[DFT-r2SCAN] In7NAs6 (space group R3m, rhombohedral): theoretical density = 5.661 g/cm3, average nearest-neighbor distance = 2.538 Å, unit-cell parameter a = 4.218 Å, cell length c = 72.37 Å, average As-site bond length (4 nearest neighbors) = 2.617 Å